formula	space group	system	method	remark	result
ZrF adsorbed on Si-terminated ZrSi2(021) (axes c < a < b)	-	-	rev-vdW-DF2	this method missed its lab check	formation energy (against Zr(s), HF(g) and H2(g)) -2.79 eV
CH2CHCC adsorbed on Ti5Si3(0001) exposing both Si and Ti atoms	-	-	optB88-vdW//rev-vdW-DF2	the same calculation in rev-vdW-DF2 missed its lab check; the program warned about an electronic state	formation energy (against CH4(g) and H2(g)) 3.15 eV
SiH3 on Co/Si-terminated CoSi(100) with preadsorbed acac (2.6 nm⁻²)	-	1.56 nm² cell, acac: acetylacetonate	optB88-vdW//rev-vdW-DF2	the same calculation in rev-vdW-DF2 missed its lab check on clean surfaces	formation energy (against SiH4(g) and H2(g)) -0.25 eV
NHN adsorbate on Rh(100)	-	-	rev-vdW-DF2	this method missed its lab check	formation energy (against NH3(g) and H2(g)) 0.75 eV
CHOH adsorbed on Ir(111) precovered with 3.9 CO per nm²	-	1.03 nm² cell	optB88-vdW//rev-vdW-DF2	the same calculation in rev-vdW-DF2 missed its lab check on clean surfaces	formation energy (against CH4(g), H2O(g) and H2(g)) 1.15 eV; change in adsorption energy from the clean surface (positive if weaker) 0.23 eV
oxygen interstitial close to the amorphous HfO2/amorphous In2O3 interface	-	a-In2O3, 5.0 Å from interface 2, neighbours 2 In + 1 O at q = +2, 3 In at q = -2, EF = VBM of a-In2O3, μ from the O2 molecule	HSE06	one site in one model; includes a wider rearrangement of the stack; the defect moves or rebonds away from this site; not converged with the cell's size; not checked against measurements	formation energy (charge 0) 0.47 eV
an Al vacancy near the interface of pseudomorphic Al0.5Ga0.5N on GaN(0001)	-	1.6 Å into the Al0.5Ga0.5N from interface 1, the Ga face, (0001), of GaN against Al0.5Ga0.5N, at a site bonded to 4 N, Fermi level at the VBM of GaN, against fcc Al	HISS	one site in one model; the defect moves or rebonds away from this site; a hybrid's energy for a metal is a doubtful reference; not checked against measurements	formation energy (charge +4) 6.16 eV; formation energy (charge +3) 6.58 eV; formation energy (charge +2) 7.96 eV
CH3C(C)NCCH2 adsorbed on Al/Cu-terminated η2-CuAl(001) (axes b < c < a)	-	-	optB88-vdW//rev-vdW-DF2	the same calculation in rev-vdW-DF2 missed its lab check	formation energy (against CH4(g), NH3(g) and H2(g)) 5.62 eV
interstitial O near the interface of SiO2 on Si3N4	-	3.0 Å into the amorphous SiO2 from interface 1, bonded to 2 Si at charge 0, bonded to 2 Si at charge -2, Fermi level at the VBM of amorphous Si3N4, against O2 molecules	HSE06	one site in one model; the defect moves or rebonds away from this site; not checked against measurements	formation energy (charge 0) 1.12 eV
COOH adsorbed on RuAl(110) exposing both Al and Ru atoms	-	-	optB88-vdW//rev-vdW-DF2	the same calculation in rev-vdW-DF2 missed its lab check	formation energy (against H2O(g), CH4(g) and H2(g)) 0.91 eV
SiH2 adsorbed on a silicon-terminated Mo3Si(110) slab precovered with 5.9 oxygen atoms per nm²	-	lateral cell area: 1.35 nm²	optB88-vdW//rev-vdW-DF2	the same calculation in rev-vdW-DF2 missed its lab check on clean surfaces; the layer rearranges into a higher form than its reference, and a lower one may exist	formation energy (against SiH4(g) and H2(g)) -0.67 eV; change in adsorption energy from the clean surface (positive if weaker) 0.19 eV
CH3O adsorbed on (CH3)3CN-precovered Mo(110) with 2.9 (CH3)3CN per nm²	-	lateral cell area: 1.75 nm²	optB88-vdW//rev-vdW-DF2	the same calculation in rev-vdW-DF2 missed its lab check on clean surfaces	formation energy (against CH4(g), H2O(g) and H2(g)) -0.32 eV
NiSi2	Fm-3m	V_Ni (q = 0), chemical-potential range limited by precipitation of the pure elements or by vacancies forming spontaneously, without other compounds as competing phases	RPBE on r2SCAN geometries	not checked against measurements	formation energy (Ni-rich) 2.22 eV; formation energy (Si-rich) 1.28 eV